compound & case & method & result \\
\hline
transition state of the gas-phase oxidative addition Rh(acac)(cod) + CH3OH → RhH(CH3O)(acac)(cod) & singlet path; acac: acetylacetonate, cod: 1,5-cyclooctadiene & ωB97X-D3(BJ) & O-H distance (breaking bond) 1.49 Å; O-H Mayer bond order (breaking bond) 0.29; Rh-O distance (forming bond) 2.07 Å; Rh-O Mayer bond order (forming bond) 0.49; Rh-H distance (forming bond) 1.56 Å; Rh-H Mayer bond order (forming bond) 0.62 \\
gas-phase oxidative addition of CH3OH to IrCl3 to form IrH(CH3O)Cl3 & - & ωB97X-D3(BJ) & O-H distance (broken bond, in the product) 2.48 Å; O-H Mayer bond order (broken bond, in the product) 0.02; Ir-O distance (new bond in the product) 1.87 Å; Ir-O Mayer bond order (new bond in the product) 1.03; Ir-H distance (new bond in the product) 1.53 Å; Ir-H Mayer bond order (new bond in the product) 0.93 \\